First-principles data

A Pb dopant on a Ga site (Pb_Ga) in hexagonal GaN (in the q = -1 charge state) was studied in r²SCAN, where its onsite force constant Φii of the lead atom along any direction equals 14.3 eV/Å².